methylated amorphous SiO2 (a model of SiOCH), with 2.8 Si-CH3 and 1.4 OH per nm², reaction O-H* + Cu(hfac)2 → O-Cu(hfac)* + Hhfac (Cu(hfac)2 = bis(hexafluoroacetylacetonato)copper), 2.90 nm² cell, gas at 10 Pa; transition-state theory on optB88-vdW//r2SCAN+rVV10 (remark: r2SCAN+rVV10 missed its lab check on sticking probabilities; one patch of a glass that a learned potential made; the slab may have a lower form); log10 of net reaction events per site per second at 150 °C, disregarding competing reactions -2.3; log10 of net reaction events per site per second at 250 °C, disregarding competing reactions -0.8; log10 of net reaction events per site per second at 350 °C, disregarding competing reactions -1.1; log10 of net reaction events per site per second at 450 °C, disregarding competing reactions -1.2
amorphous Ta2O5 with 4.7 OH per nm², carrying the product of O-H* + Ru(EtCp)(NC4H4) → O-Ru(EtCp)* + pyrrole, reaction Ru(EtCp)* + H2 → RuH(EtCp)* + H* (with that H on an atom that held the fragment), 1.27 nm² cell, gas at 10 Pa; transition-state theory on HSE06-D3(BJ)//r2SCAN+rVV10 (remark: not checked against measurements; one patch of a glass that a learned potential made; the product can fall back, so it assumes a further step that takes 1 s; the slab has a lower form; with estimated vibrations); log10 of net reaction events per site per second at 150 °C, disregarding competing reactions -18.4; log10 of net reaction events per site per second at 250 °C, disregarding competing reactions -17.1; log10 of net reaction events per site per second at 350 °C, disregarding competing reactions -16.2; log10 of net reaction events per site per second at 450 °C, disregarding competing reactions -15.6
amorphous HfO2 with a surface F density of 6.7 nm⁻², reaction F* + Hf(MeCp)2Me(OMe) → OMe* + Hf(MeCp)2MeF (Hf(MeCp)2Me(OMe) = methoxo(methyl)bis(methylcyclopentadienyl)hafnium), 1.19 nm² slab cell, gas phase at 10 Pa; transition-state theory on HSE06-D3(BJ)//r2SCAN+rVV10 (remark: r2SCAN+rVV10 missed its lab check on sticking probabilities; one patch of a glass that a learned potential made; the saddle may be that of another motion; the slab has a lower form); log10 of net reaction events per site per second at 150 °C, disregarding competing reactions -1.5; log10 of net reaction events per site per second at 250 °C, disregarding competing reactions 2.3; log10 of net reaction events per site per second at 350 °C, disregarding competing reactions 3.7; log10 of net reaction events per site per second at 450 °C, disregarding competing reactions 3.1
bare Ru(10-10), reaction HfCl4 → HfCl4* (between the inhibitors) at a full inhibitor layer of (dimethylamino)trimethylsilane (bound by SiMe3(NMe2) → SiC5H14N* + ½ H2; 2.2 per nm²), 0.92 nm² cell, gas at 10 Pa; transition-state theory on r2SCAN+rVV10 (remark: not checked against measurements; from a constrained structure, not a true saddle; r2SCAN+rVV10's magnetism here may be an artefact; the top may be a constrained point on the way into the layer; with estimated vibrations); log10 of net reaction events per site per second at 150 °C, disregarding competing reactions 4.0; log10 of net reaction events per site per second at 250 °C, disregarding competing reactions 3.5; log10 of net reaction events per site per second at 350 °C, disregarding competing reactions 2.9
bare TiN(100), reaction RuCpEt(CO)2 → Ru(C5H5)Et(CO)* + CO* (RuCpEt(CO)2 = dicarbonyl(cyclopentadienyl)(ethyl)ruthenium), 1.16 nm² cell, gas at 10 Pa; transition-state theory on optB88-vdW//r2SCAN+rVV10 (remark: r2SCAN+rVV10 missed its lab check on sticking probabilities; the product can fall back, so it assumes a further step that takes 1 s; with estimated vibrations); log10 of net reaction events per site per second at 150 °C, disregarding competing reactions -5.8; log10 of net reaction events per site per second at 250 °C, disregarding competing reactions -5.8; log10 of net reaction events per site per second at 350 °C, disregarding competing reactions -7.5; log10 of net reaction events per site per second at 450 °C, disregarding competing reactions -8.6
(0001)-oriented β-Si3N4 surface exposing 6.0 Si-H sites/nm² and 6.0 NH sites/nm², reaction Si-H* + Ru(tmm)(CO)3 → Si-Ru(CO)3(tmm·H)* (Ru(tmm)(CO)3 = tricarbonyl(trimethylenemethane)ruthenium), 1.50 nm² slab cell, gas phase at 10 Pa; transition-state theory on HSE06-D3(BJ)//r2SCAN+rVV10 (remark: r2SCAN+rVV10 missed its lab check on sticking probabilities; from a constrained structure, not a true saddle; the product can fall back, so it assumes a further step that takes 1 s; with estimated vibrations); log10 of net reaction events per site per second at 150 °C, disregarding competing reactions -20.8; log10 of net reaction events per site per second at 250 °C, disregarding competing reactions -17.3; log10 of net reaction events per site per second at 350 °C, disregarding competing reactions -16.0; log10 of net reaction events per site per second at 450 °C, disregarding competing reactions -15.8
TiC(100) (clean surface), reaction HfCp(NMe2)3 → C11H22HfN3* + H* (by C-H scission; HfCp(NMe2)3 = (cyclopentadienyl)tris(dimethylamido)hafnium), 1.21 nm² slab cell, gas phase at 10 Pa; transition-state theory on optB88-vdW//r2SCAN+rVV10 (remark: r2SCAN+rVV10 missed its lab check on sticking probabilities; the product can fall back, so it assumes a further step that takes 1 s; with estimated vibrations); log10 of net reaction events per site per second at 150 °C, disregarding competing reactions -7.4; log10 of net reaction events per site per second at 250 °C, disregarding competing reactions -9.8; log10 of net reaction events per site per second at 350 °C, disregarding competing reactions -11.4; log10 of net reaction events per site per second at 450 °C, disregarding competing reactions -12.5
pristine W(110), reaction Si2Cl6 → Si2Cl5* + Cl* at a full inhibitor layer of butanethiol (bound by BuSH → C4H9S* + ½ H2; 6.1 per nm²), less one molecule per cell,, 1.48 nm² slab cell, gas phase at 10 Pa; transition-state theory on rev-vdW-DF2//r2SCAN+rVV10 (remark: not checked against measurements; from a constrained structure, not a true saddle; other bonds change too; the inhibitors move aside, over an unknown barrier; the reference layer relaxed to a lower form; with estimated vibrations); log10 of net reaction events per site per second at 250 °C, disregarding competing reactions -18.9; log10 of net reaction events per site per second at 400 °C, disregarding competing reactions -14.9; log10 of net reaction events per site per second at 550 °C, disregarding competing reactions -13.1
amorphous Al2O3 with 7.2 OH/nm², reaction O-[C4H12NSi]* + WCl5 → O-WCl4* + [C4H12NSi]Cl at a full inhibitor layer of bis(dimethylamino)dimethylsilane (bound by SiMe2(NMe2)2 + H* → SiC4H12N* + C2H7N; 1.8 per nm²), 1.11 nm² slab cell, gas phase at 10 Pa; transition-state theory on r2SCAN+rVV10 (remark: not checked against measurements; from a constrained structure, not a true saddle; one patch of a glass that a learned potential made; the slab has a lower form; the true top may be higher; with estimated vibrations); log10 of net reaction events per site per second at 250 °C, disregarding competing reactions 3.5; log10 of net reaction events per site per second at 400 °C, disregarding competing reactions 2.4; log10 of net reaction events per site per second at 550 °C, disregarding competing reactions 1.7
wurtzite CoO(0001) with 5.7 bridging OH per nm² (a model of cobalt's native oxide), carrying the product of MoO2Cl2 → MoO2Cl* + Cl*, reaction MoO2Cl* + H2 → MoHOCl(OH)*, 1.40 nm² slab cell, gas phase at 10 Pa; transition-state theory on rev-vdW-DF2//r2SCAN+rVV10 (remark: not checked against measurements; other bonds change too; the product can fall back, so it assumes a further step that takes 1 s; this method nearly closes the oxide's gap; with estimated vibrations); log10 of net reaction events per site per second at 150 °C, disregarding competing reactions -14.9; log10 of net reaction events per site per second at 250 °C, disregarding competing reactions -14.0; log10 of net reaction events per site per second at 350 °C, disregarding competing reactions -13.6; log10 of net reaction events per site per second at 450 °C, disregarding competing reactions -13.3
pristine Mo(110), reaction [C6H5N]H* + AlCl3 → [C6H5N]AlCl2* + HCl at a full inhibitor layer of aniline (bound by aniline → C6H6N* + ½ H2; 2.6 per nm²), 1.54 nm² slab cell, gas phase at 10 Pa; transition-state theory on r2SCAN+rVV10 (remark: not checked against measurements; from a constrained structure, not a true saddle; the products lie above the transition state; with estimated vibrations); log10 of net reaction events per site per second at 150 °C, disregarding competing reactions -13.9; log10 of net reaction events per site per second at 250 °C, disregarding competing reactions -8.3; log10 of net reaction events per site per second at 350 °C, disregarding competing reactions -4.6
wurtzite-phase ZnO(0001) hydroxylated to a coverage of 5.6 bridge-bonded OH per nm², reaction SiMe3(NMe2) → SiMe3* + NMe2* (SiMe3(NMe2) = (dimethylamino)trimethylsilane), 1.08 nm² slab cell, gas phase at 10 Pa; transition-state theory on r2SCAN+rVV10 (remark: this method missed its lab check on sticking probabilities; a lower path may exist; an unconfirmed saddle; includes a rearrangement of the surface; other bonds change too; the polar slab has an unscreened field; the product can fall back, so it assumes a further step that takes 1 s; the saddle may be that of another motion; with estimated vibrations); log10 of net reaction events per site per second at 150 °C, disregarding competing reactions -0.3; log10 of net reaction events per site per second at 250 °C, disregarding competing reactions -0.9; log10 of net reaction events per site per second at 350 °C, disregarding competing reactions -1.4
clean distorted cubic-phase TaN(100), reaction aniline → NHPh* + H* (by N-H scission, on the surface's metal atoms), 1.54 nm² slab cell, gas phase at 10 Pa; transition-state theory on rev-vdW-DF2//r2SCAN+rVV10 (remark: this method missed its lab check on sticking probabilities; a structure isn't fully relaxed; assumes that the H is carried off; its electronic state is in doubt; the ideal slab's distortion is peculiar to this cell; with estimated vibrations); log10 of net reaction events per site per second at 150 °C, disregarding competing reactions -2.2; log10 of net reaction events per site per second at 250 °C, disregarding competing reactions 1.0; log10 of net reaction events per site per second at 350 °C, disregarding competing reactions 3.1; log10 of net reaction events per site per second at 450 °C, disregarding competing reactions 4.0
amorphous TiO2 with 4.1 OH/nm², reaction Mo(C6H6)2 → Mo(C6H6)* + C6H6, 1.46 nm² slab cell, gas phase at 10 Pa; transition-state theory on HSE06-D3(BJ)//r2SCAN+rVV10 (remark: r2SCAN+rVV10 missed its lab check on sticking probabilities; a lower path may exist; a spin crossing wasn't calculated; a structure isn't fully relaxed; an electron probably moves on adsorption; its electronic state is in doubt; one patch of a glass that a learned potential made; the adsorbed molecule is an ion; the saddle covers only part of the step; the saddle may be that of another motion); log10 of net reaction events per site per second at 150 °C, disregarding competing reactions 2.6; log10 of net reaction events per site per second at 250 °C, disregarding competing reactions 3.2; log10 of net reaction events per site per second at 350 °C, disregarding competing reactions 2.8; log10 of net reaction events per site per second at 450 °C, disregarding competing reactions 2.5
clean C54-TiSi2(001), reaction C5H13O2Si* + H2O → C5H14O3Si + H* at a full inhibitor layer of trimethoxy(propyl)silane (bound by Si(nPr)(OMe)3 → SiC5H13O2* + CH3O*; 1.3 per nm²), 1.57 nm² slab cell, gas phase at 10 Pa; transition-state theory on rev-vdW-DF2//r2SCAN+rVV10 (remark: r2SCAN+rVV10 missed its lab check on layers' densities and losses; a higher saddle may lie on the way; other bonds change too; the slab has a lower form; with estimated vibrations); log10 of net reaction events per site per second at 150 °C, disregarding competing reactions 0.1; log10 of net reaction events per site per second at 250 °C, disregarding competing reactions 1.2; log10 of net reaction events per site per second at 350 °C, disregarding competing reactions 1.4; log10 of net reaction events per site per second at 450 °C, disregarding competing reactions 1.5
RuO2(110) (clean surface), reaction HfCl4 → HfCl3* + Cl*, 1.18 nm² slab cell, gas phase at 10 Pa; transition-state theory on optB88-vdW//r2SCAN+rVV10 (remark: r2SCAN+rVV10 missed its lab check on sticking probabilities; its electronic state is in doubt; r2SCAN+rVV10's magnetism here may be an artefact); log10 of net reaction events per site per second at 150 °C, disregarding competing reactions 4.2; log10 of net reaction events per site per second at 250 °C, disregarding competing reactions 4.1; log10 of net reaction events per site per second at 350 °C, disregarding competing reactions 4.1; log10 of net reaction events per site per second at 450 °C, disregarding competing reactions 4.0
amorphous WO3 with 4.1 OH per nm² (a model of tungsten's native oxide), reaction O-H* + Ru(PhEt)(Et-chd) → O-Ru(PhEt)(Et-chd·H)* (Ru(PhEt)(Et-chd) = (1-ethyl-1,4-cyclohexadiene)(ethylbenzene)ruthenium), 1.46 nm² cell, gas at 10 Pa; transition-state theory on optB88-vdW//r2SCAN+rVV10 (remark: r2SCAN+rVV10 missed its lab check on sticking probabilities; a higher saddle may lie on the way; a lower path may exist; an electron probably moves on adsorption; an upper limit; crowded by its periodic images; one patch of a glass that a learned potential made; the adsorbed molecule is an ion; the product can fall back, so it assumes a further step that takes 1 s; with estimated vibrations); log10 of net reaction events per site per second at 150 °C, disregarding competing reactions -2.0; log10 of net reaction events per site per second at 250 °C, disregarding competing reactions -0.3; log10 of net reaction events per site per second at 350 °C, disregarding competing reactions -0.9; log10 of net reaction events per site per second at 450 °C, disregarding competing reactions -2.7
hydroxylated monoclinic ZrO2(-111), with 4.5 bridging OH per nm², carrying the product of O-H* + RuCpEt(CO)2 → O-RuEt(CO)2* + CpH, reaction RuEt(CO)2* + H2 → RuH(CO)2* + C2H6, 1.33 nm² slab cell, gas phase at 10 Pa; transition-state theory on HSE06-D3(BJ)//r2SCAN+rVV10 (remark: not checked against measurements; a higher saddle may lie on the way; the reference surface relaxed to a lower form); log10 of net reaction events per site per second at 150 °C, disregarding competing reactions -3.9; log10 of net reaction events per site per second at 250 °C, disregarding competing reactions -2.7; log10 of net reaction events per site per second at 350 °C, disregarding competing reactions -2.0; log10 of net reaction events per site per second at 450 °C, disregarding competing reactions -1.4
Cu2O(100) with 5.6 bridging OH per 100 Å² (model for the native oxide on copper), reaction O-H* + Ru(EtCp)2 → O-Ru(EtCp)* + EtCpH (Ru(EtCp)2 = bis(ethylcyclopentadienyl)ruthenium), 1.43 nm² slab cell, gas phase at 10 Pa; transition-state theory on rev-vdW-DF2//r2SCAN+rVV10 (remark: this method missed its lab check on sticking probabilities); log10 of net reaction events per site per second at 150 °C, disregarding competing reactions -16.1
AlN(0001), with NH2 on three in four of the top Al atoms and NH3 on the rest, carrying the product of Mo(cht)(CO)3 → Mo(cht)(CO)2* + CO, reaction Mo(cht)(CO)2* + H2 → MoH(CO)2(cht·H)* (and then MoC9H10O2 leaves to the gas), 1.00 nm² slab cell, gas phase at 10 Pa; transition-state theory on optB88-vdW//r2SCAN+rVV10 (remark: not checked against measurements; an upper limit; the polar slab has an unscreened field); log10 of net reaction events per site per second at 150 °C, disregarding competing reactions -13.3; log10 of net reaction events per site per second at 250 °C, disregarding competing reactions -10.1; log10 of net reaction events per site per second at 350 °C, disregarding competing reactions -7.9; log10 of net reaction events per site per second at 450 °C, disregarding competing reactions -6.3